First-principles data

1. CuZnGa (P63/mmc): a learned potential, on a structure that the potential relaxed and DFT didn't mean atomic volume of the structure optimised with a machine-learned potential and not with DFT 14.39 A^3/atom, formation energy from a machine-learning potential on its own relaxed structure without DFT relaxation 0.065 eV per atom, ML-potential decomposition energy (negative if stable, structure relaxed by the potential and not by DFT) 174 meV atom⁻¹
2. Dy₃BiGe₃S₁₂ (R3c), temperature: 300: Boltzmann equation in PET-OMat, on a structure that the potential relaxed and DFT didn't average κL at 300 K (MLIP, BTE) 0.32 W/m-K, lattice contribution to the thermal conductivity at 300 K, maximum over all directions (Boltzmann transport, machine-learnt potential) 0.41 W/m-K, lattice thermal conductivity along the least conductive direction at 300 K (BTE, machine-learned potential) 0.28 W/m-K, κph anisotropy ratio (max/min, 300 K, MLFF + BTE) 1.47, MLIP-BTE average κ_lat at 300 K with no isotope scattering 0.33 W/m-K, MLIP-predicted mean relative line width of the phonon modes at 300 K from the Peierls-Boltzmann equation 7.2 %
3. B20 cobalt monosilicide (P2₁3): r²SCAN plasmonic figure of merit −ε′/ε″ at 633 nm 0.00, reflectance at 633 nm 42 %, visible light transmission (VLT) at 10 nm film thickness 28 %, 633 nm reflectivity contrast between light polarizations 0 points, average interband ε2 from 800 to 2500 nm 27.6, volume-normalized absorption cross-section of a small spherical particle in water, averaged over λ = 700–1350 nm 5.2 μm² per μm³
4. NaVF₆ (P312): r2SCAN, of the electrons alone, at long wavelengths RI 1.503, birefringence Δn 0.005
5. VCuBe4 (P-3m1): r²SCAN formation energy -0.2 eV per atom
6. calcium titanium oxide (P4/mbm): r²SCAN electronic contribution to the dielectric constant from r2SCAN 5.65 [experimental value: CaTiO3 (Pnma): electronic permittivity = 6 (square of refractive index)]
7. Sr₃Pb₄Te₇ (R3): r2SCAN+rVV10 net magnetic moment μ 0.0 μ_B/atom
8. tetragonal calcium metasilicate perovskite (I4/mcm): r²SCAN density 4.24 g/cm³, energy above the convex hull of competing phases 194 meV atom⁻¹, atomisation energy per atom 6.14 eV per atom [experimental value: CaSiO3 (wollastonite, P-1): density = 2.883 g/cm³]